First-principles data

When the (010) surface of Ta2AsP (Imm2) (10.1 Å film) is calculated with DFT (LDA), the average nearest-neighbor distance is 2.495 Å, the extent of the slab's atomic coordinates along the surface normal is 8.760 Å and the min. internuclear distance is 2.441 Å.

When Cu$_2$CoO$_3$(1 0 0) (Pmmn, orthorhombic) (5.7 Å thick layer) is calculated with DFT-PBE (remark: not the ground state), the average nearest-neighbor distance is 1.794 Å, the extent of the slab's atomic coordinates along the surface normal is 4.723 Å and the min. internuclear distance is 1.712 Å.

We ran DFT-PBE on β-Sn$_3$N$_4$(0001) (5.2 Å thick layer) and found that its average nearest-neighbor distance is 2.030 Å, its extent of the slab's atomic coordinates along the surface normal is 4.707 Å and its min. internuclear distance is 1.963 Å.

We ran DFT (LDA) on the (100) surface of alpha-CuV2O6 (P-1) (6.7 Å film) and found that its average nearest-neighbor distance is 1.714 Å, its extent of the slab's atomic coordinates along the surface normal is 5.502 Å and its min. internuclear distance is 1.648 Å.

When wurtzite ZnSe(10$\bar{1}$0) (10.3 Å thick layer) is calculated with DFT-PBEsol, the average nearest-neighbor distance is 2.390 Å, the extent of the slab's atomic coordinates along the surface normal is 8.462 Å and the min. internuclear distance is 2.324 Å.

When the (11-20) surface of GaAl3PAs3 (R3m) (6.0 Å film) is calculated with DFT-PBE, the average nearest-neighbor distance is 2.425 Å, the extent of the slab's atomic coordinates along the surface normal is 4.565 Å and the min. internuclear distance is 2.332 Å.

When the (110) surface of rutile GeO2 (P42/mnm) (12.5 Å film) is calculated with DFT-r2SCAN, the average nearest-neighbor distance is 1.839 Å, the extent of the slab's atomic coordinates along the surface normal is 11.95 Å and the min. internuclear distance is 1.788 Å.

When an ultrathin sheet of Bi$_2$Sb$_2$SeTe$_5$ (Pm, monoclinic) (number of layers: 2) is calculated with PBE+D3(BJ), the average nearest-neighbor distance is 3.028 Å, the thickness between the outermost atoms is 17.50 Å and the average spacing between adjacent layers is 10.04 Å.